Computed values

Calculations on the P_Si–H complex near the Si(001)/SiO<sub>2</sub> interface (3.7 Å deep in Si, measured from interface 1) with DFT-HSE06 (remark: one site in one model; a metastable level; its depth differs with its charge; this method missed its lab check) yield an ε(+2/+1) − E<sub>VBM</sub>, Si of 0.22 eV and an ε(+1/0) − E<sub>VBM</sub>, Si of 0.19 eV.
Calculations on a Si dangling bond (backed by three Si) near the interface of HfSiO4 on Si(001) (0.6 Å into the Si from interface 2, the lower (001) face of Si against HfSiO4) with TASK (remark: one site in one model; the same calculation in HSE06 failed its lab check) yield an ε(0/-1) − E<sub>VBM</sub>, Si of 0.57 eV.
Calculations on interstitial hydrogen near the Si<sub>4</sub>O<sub>5</sub>N<sub>2</sub>/Si(001) heterointerface (interface 2, 0.9 Å deep in Si, 1 bonded N neighbours when charged +1, 1 bonded Si when charged -1) with TASK (remark: one site in one model; a metastable level in HSE06; its depth differs with its charge; the same calculation in HSE06 missed its lab check) yield an ε(0/-1) − E<sub>VBM</sub>, Si of 0.54 eV.